Computed values

Crystal  System  Method  Remark  Core-level Mg 2p binding energy (from the Fermi level, calibrated to one measured line) [eV]
monoclinic HfO2(001) between Ti3AlC(001) electrodes  added Mg atom (bonded to 4 O at 1.95 to 2.04 Å; 2.9 Å into the monoclinic HfO2(001) from the electrode's outer plane) at Mg on Hf's site (2.9 Å into the monoclinic HfO2(001) from the electrode's outer plane) in a stack  PBEsol ΔSCF on r2SCAN geometries  atoms' shifts narrowly missed their lab check; one small model of the interface; the stack's own moments are left out; the oxide's binding energies are probably too high  50.48